| crystal | case | theory | remark | result |
|---|---|---|---|---|
| acid hydrolysis of the Si–O bond in the low-k organosilicate cluster model Si(OSiH3)(CH3)2-OSiH3 by aqueous H3O⁺ | 1 M etchant, 3 more waters treated explicitly, associative channel, distinct from the lowest-lying path found | ωB97M-V/C-PCM//B3LYP-D4 | this method missed its lab check; probably too high, as the hydronium must stay beside the bond | ΔG‡ at 25 °C (maximum rise in G from the reactants or any prior minimum) 94.4 kJ mol⁻¹ |
| Si–H bond cleavage in the silicon cluster model Si(SiH3)3-H by HF2⁻ in aqueous solution | associative pathway, 4 additional explicit waters, etchant concentration 1 mol/L | PBE0-D3(BJ)/SMD//B3LYP-D4 | this method missed its lab check | ΔG‡ at 25 °C (maximum rise in G from the reactants or any prior minimum) 88.7 kJ mol⁻¹; log10 of the reaction rate per bond in 1/s from the Eyring equation at 25 °C with 1 M etchant -2.8 |